Computed values

At the DFT-r2SCAN level, Cl diffusion along the Σ13 (510)[001] symmetric tilt grain boundary in bcc Mo (remark: this method missed its lab check) shows a migration barrier of the Cl interstitial or interstitialcy (along [001]) of 1.08 eV.
At the RPBE level, Cl diffusion along the Σ5 (210)[001] symmetric tilt grain boundary in fcc Ag (remark: the same calculation in r2SCAN missed its lab check; may depend on the cell's width) shows a migration barrier of the Cl interstitial or interstitialcy (along [1-20]) of 0.37 eV.